Calculated properties

transition state in the aqueous cleavage of the Si-Si bond of Si(SiH3)(OH)2-SiH3 (a cluster model of silicon) by HCl, 3 further explicit waters, etchant at 1 mol/L, its parts already together, direct path with no adduct; at this point: Si-Cl forms, Si-Si breaks and 3 H transfers by ωB97M-V/SMD//B3LYP-D4 -> Wiberg bond order between the central Si and the leaving Si 0.10, intrinsic atomic orbital partial charge on the central silicon atom 1.29 e, net atomic charge of the leaving Si from IAO population analysis -0.28 e, WBI of the forming Si–Cl bond 0.84